| compound | space group | system | functional | remark | surface energy [J/m2] |
|---|---|---|---|---|---|
| orthorhombic W$_{3}$Ti | No. 71 | (010) face, 4.4 Å film | r²SCAN+SOC | - | 3.07 |
| tetragonal In$_{2}$AsBi | No. 122 | (110) face, 4.6 Å film | DFT (r2SCAN) | - | 0.34 |
| monoclinic AgAs$_{2}$ | No. 14 | (001) face, 15.4 Å film | DFT (r2SCAN) | - | 0.78 |
| TiV2Si6 | C222 | (001) surface, 19.1 Å film | SevenNet-l3i5 (machine-learned potential) | - | 1.95 |
| (001) monoclinic sodium hexafluoroscandate surface | - | 16.2 Å film | DFT-PBEsol | - | 0.42 |
| rhombohedral NiIr | No. 166 | (10$\bar{1}$0) face, 3.8 Å film | DFT-PBEsol | - | 2.96 |
| LuCuZnAs2 | P3m1 | (11-20) surface, 4.0 Å film | DFT (r2SCAN) | - | 0.77 |
| orthorhombic IrCr | No. 65 | (100) face, 5.7 Å film | DFT-PBEsol | - | 3.26 |
| tetragonal Mo$_{5}$W$_{4}$Ta | No. 123 | (101) face, 6.2 Å film | DFT (r2SCAN) | - | 3.78 |
| LiMgPdSn | F-43m | (110) surface, 6.8 Å film | DFT (LDA) | doubtful: it includes the strain energy of another functional's geometry | 1.05 |
| trigonal Pb$_{2}$CaTe$_{3}$ | No. 164 | (10$\bar{1}$0) face, 11.8 Å film | r²SCAN+SOC | doubtful: it includes the strain energy of another functional's geometry | 0.43 |
| AlB2-type TaB$_{2}$ | - | (10$\bar{1}$1) face, 12.4 Å film | PET-OMat-S (machine-learned potential) | - | 1.65 |
| Ca2AlBiO6 | P21/c | (010) surface, 8.4 Å film | MACE-MPA-0+D3(BJ) (machine-learned potential) | - | 1.23 |
| rhombohedral TaZr$_{3}$C$_{2}$N$_{2}$ | No. 166 | (11$\bar{2}$0) face, 8.0 Å film | DFT (r2SCAN) | - | 3.15 |
| hexagonal PdS | No. 194 | (11$\bar{2}$0) face, 5.4 Å film | DFT-PBEsol | - | 0.62 |
| orthorhombic RhHfSi | No. 62 | (100) face, 12.9 Å film | r²SCAN+SOC | - | 2.66 |